Simulation summary

BeZn₄Se₅ (space group R3m, rhombohedral) | PET-OMAD-S (machine-learned potential) | lowest optical-branch frequency at the BZ center (negative for an imaginary mode) 38.35 cm-1 | mean κ_lat (T = 300 K) 14.71 W/(m·K) | phonon thermal conductivity perpendicular to the c-axis at room temperature 16.09 W/(m·K) | isotopically pure lattice thermal conductivity κ_pure at room temperature, averaged over x, y and z 15.42 W/(m·K)
Ti₂TaS₅Se (space group P3m1, trigonal), at 6 GPa | rVV10 | lowest optical-branch frequency at the BZ center (negative for an imaginary mode) 41.91 cm-1